DFT results

compound & space group & system & method & result \\
\hline
Bi2SnO6 & Pna21 & - & r2SCAN & bulk modulus B_0 117 GPa \\
MnNiAl2 & P4/mmm & - & r2SCAN & bulk modulus B_0 112 GPa \\
BeFeN2 & I-42d & - & r2SCAN & average volume per atom 9 Å3/atom \\
Mn2PdBi2 & C2/m & - & r²SCAN+rVV10 & largest atomic magnetic moment 4.03 μB; volume magnetization μ_0M 0.88 T; magnitude of the spin polarisation P at the Fermi energy 34 %; FM stabilisation energy against the most favourable competing order 13 meV per magnetic atom \\
GeF4 & I-43m & - & HSE06 & computed energy band gap 8.1 eV \\
hafnon (hafnium orthosilicate) & - & (110) surface plane & r2SCAN & surface energy σ 1.5 J/m² \\
FeGa2Al & P2/m & - & r2SCAN & crystal density 5.98 g/cm^3; signed distance to the hull of all other phases (positive above) -5 meV per atom; cohesive energy of the solid 3.63 eV per atom \\
LiCaAs & P-62m & - & r2SCAN & magnetic moment per atom 0.0 μB/atom \\
Sb4As2Te3 & P-3m1 & - & r²SCAN+D4 & crystal density 6.36 g/cm^3; signed distance to the hull of all other phases (positive above) 36 meV per atom; DOS at E_F 0.06 per eV per atom \\
CuTiTeO5 & Pmma & - & r²SCAN+rVV10 & computed energy band gap 0.6 eV \\
Mn2Ni2SiAs & Pmc21 & - & r2SCAN & bulk modulus B_0 135 GPa \\
Ni2MnGeO6 & P1 & - & r²SCAN+U & enthalpy of formation -1.6 eV per atom \\